First-principles data

r²SCAN predicts that EuIrSi in Pnma has a net moment of 0.00 μB per atom.